DFT results

| Crystal | Symmetry | Method | Net magnetic moment [μB/atom] |
|---|---|---|---|
| GdPtSi | I4$_{1}$md, tetragonal | r²SCAN | 0.00 |
| CaMgSe$_{2}$ | R$\bar{3}$m, rhombohedral | r²SCAN | 0.00 |